compound	symmetry	case	functional	remark	result
aqueous In-O scission with F⁻ as the etching species (InCl2(H2O)-OIn(OH)2(H2O) cluster for In2O3)	-	3 further explicit waters, etchant at 1 mol/L, an alternative to the lowest path found, a path on which the metal first binds the new group	PBE0-D3(BJ)/SMD//B3LYP-D4	this method missed its lab check; the metal has fewer neighbors than in many solids, so may react far more easily than its film; the metal may hold too few waters; ωB97M-V's barriers on metals are below measured ones; forms with a further bridge, which can be much lower, were left out	largest free energy barrier at 25 °C measured from the reactants or any preceding minimum 51.9 kJ mol⁻¹
Ti_Zr in a-Ru50Zr50	-	mean over sites	RPBE on r2SCAN geometries	the same calculation in r2SCAN missed its lab check; a learned potential made the glass; only 1 site gave a value; sites were chosen for an easy hop of the host's atom	vacancy-mechanism activation energy referenced to Zr self-diffusion, ΔE_m − E_b with E_b positive for attraction 0.17 eV
In-Ga-Zn oxide (amorphous, 2:3:1 metal atomic ratio)	-	Ga atom (bonded to 4 O; to 5 O without the defect; 3.42 Å from the defect) at an O vacancy (charge +2; the missing O was bonded to 1 In and 2 Ga; nearest metals Ga at 2.4 Å, In at 2.5 Å, Ga at 3.4 Å, In at 3.4 Å and Ga at 3.4 Å)	r2SCAN	not checked against measurements; a learned potential made the glass; includes a lasting rearrangement of the glass; without the cell's charged background, about 0.2 eV higher per unit of positive charge; with the core hole its sign may differ	initial-state Ga 1s binding energy relative to the average for gallium in the defect-free film 0.00 eV; defect-induced initial-state shift in the Ga 1s binding energy of the same atom 0.11 eV
a-Al2O3 with OH coverage of 7.2 nm⁻²	-	W atom (in a molecule with no bond to the surface; bonded to 6 C) of intact adsorbed W(CO)6, coverage 0.90 per nm²	r2SCAN on r2SCAN+rVV10 geometries	one small patch, and a learned potential made the glass; the surface is metastable, as it has a lower form; a bond of the surface opens	ground-state q_Bader(W) 1.58 e; Bader atomic charge q(W) in the core-hole final state, hole charge counted 1.32 e; number of electrons gained by the adsorbate on core-hole formation from Bader analysis, which overestimates the charge transfer 0.06
H-transfer step from adsorbed CH3CH2CH3 to the Ir(100) surface, CH3CH2CH3* → CH3CH2CH2* + H*	-	-	harmonic transition-state theory on optB88-vdW//rev-vdW-DF2	the same calculation in rev-vdW-DF2 missed its lab check on barriers	log10(k_f/s⁻¹) at 200 °C 8.3; log10(k_f/s⁻¹) at 300 °C 8.9; log10(k_f/s⁻¹) at 400 °C 9.4; log10 of the reverse rate coefficient in s⁻¹ per surface site at 300 °C, for unit coverages of the reacting species 6.6; reactive sticking coefficient at 300 °C (log10) -1.9
rock-salt MgO	-	Hg_Mg defect, net spin 1 μB at charge -1 and 0 μB at charge -2	DD-r2SCAN	such values missed their lab check	vertical PL energy, conduction band electron captured by the defect at q = -1 0.35 eV; E_opt (vertical), electron photoionization to the conduction band from charge -2 2.77 eV; vertical optical emission energy, defect to valence band, charge -2 before capture 5.85 eV; vertical hole photoionization energy of the defect in charge state -1 8.27 eV
amorphous indium-gallium oxide (2:1 In:Ga)	-	O atom (bonded to 3 In and 1 Ga; 2.80 Å from the defect) at an O vacancy (charge 0; the missing O was bonded to 2 In and 1 Ga; nearest metals Ga at 1.7 Å, In at 1.9 Å, In at 2.4 Å, In at 3.0 Å and Ga at 3.1 Å)	r2SCAN	not checked against measurements; a learned potential made the glass; with the core hole its sign may differ	initial-state O 1s binding energy relative to the average for oxygen in the defect-free film 0.58 eV; defect-induced initial-state shift in the O 1s binding energy of the same atom -0.05 eV
WO3	P21/c	Ir on W's site, with the pure elements as reservoirs	HSE06	a hybrid suits this metal reservoir poorly; not checked against measurements	E_form at the VBM (q = -1) 9.21 eV; E_form at the VBM (q = -3) 13.67 eV